Computed values

| Compound | Symmetry | Case | Functional | Average volume per atom [A^3/atom] |
|---|---|---|---|---|
| RbC8 | P6/mmm | +1% uniaxial strain along [0001] | SevenNet-l3i5 (machine-learned potential) | 14.2 |